Simulation summary

r2SCAN+rVV10//rev-vdW-DF2 run on MoO2F2* + B* → MoO2F* + BF* on Mo(110) (23.2 B/nm² precoverage), in-plane cell area 1.12 nm² (remark: the same calculation in rev-vdW-DF2 missed its lab check on clean surfaces' barriers) finished: activation barrier from the separately adsorbed reactants = 0.69 eV